First-principles data

According to DFT-PBE, RuNi (No. 156) has a ρλ figure of merit for c-axis transport of 8.359 10⁻¹⁶ Ω m². At the DFT (r2SCAN) level, Zr3Ta3Mo2Si4 (No. 38) shows a heat of formation of -0.55 eV/atom.